{"formula": "K4OI2", "sg": "I4/mmm, tetragonal", "xc": "r²SCAN", "density [g/cm^3]": 2.91, "decomposition energy ΔE_d (compound minus competing phases) [meV per atom]": -10, "cohesion energy [eV per atom]": 2.77}
{"formula": "Sc3Ru4Al", "sg": "Im-3m", "xc": "r²SCAN", "density [g/cm^3]": 7.60, "decomposition energy ΔE_d (compound minus competing phases) [meV per atom]": 11, "cohesion energy [eV per atom]": 5.69, "total DOS at the Fermi energy [per eV per atom]": 0.95}
{"formula": "zirconium tantalum carbide (ZrTaC)", "sg": "C2/m, monoclinic", "xc": "r²SCAN", "density [g/cm^3]": 10.23, "decomposition energy ΔE_d (compound minus competing phases) [meV per atom]": 69, "cohesion energy [eV per atom]": 7.74, "total DOS at the Fermi energy [per eV per atom]": 0.58}
{"formula": "hafnium copper antimonide (Hf2CuSb3)", "sg": "P-4m2, tetragonal", "xc": "r²SCAN", "density [g/cm^3]": 10.04, "decomposition energy ΔE_d (compound minus competing phases) [meV per atom]": 52, "cohesion energy [eV per atom]": 4.46, "total DOS at the Fermi energy [per eV per atom]": 0.49}
{"formula": "dysprosium sulfide (Dy3S2)", "sg": "R-3m, rhombohedral", "xc": "r²SCAN", "density [g/cm^3]": 7.70, "decomposition energy ΔE_d (compound minus competing phases) [meV per atom]": 2, "total DOS at the Fermi energy [per eV per atom]": 0.35}
{"formula": "Ca-Pt-Cu compound CaPtCu", "sg": "Pnma, orthorhombic", "xc": "r²SCAN+rVV10", "density [g/cm^3]": 8.93, "decomposition energy ΔE_d (compound minus competing phases) [meV per atom]": 107, "cohesion energy [eV per atom]": 4.72, "total DOS at the Fermi energy [per eV per atom]": 0.37}
{"formula": "Pm-Zn-Al compound PmZn2Al2", "sg": "I4/mmm, tetragonal", "xc": "r²SCAN", "density [g/cm^3]": 5.83, "decomposition energy ΔE_d (compound minus competing phases) [meV per atom]": -81, "total DOS at the Fermi energy [per eV per atom]": 0.26}
{"formula": "barium tantalum sulfide (BaTaS3)", "sg": "P63/mmc, hexagonal", "measured": "density 5.8 g/cm³ (hexagonal, BaVS3 type)", "xc": "GGA-PBEsol", "density [g/cm^3]": 6.14, "decomposition energy ΔE_d (compound minus competing phases) [meV per atom]": 30, "total DOS at the Fermi energy [per eV per atom]": 0.26}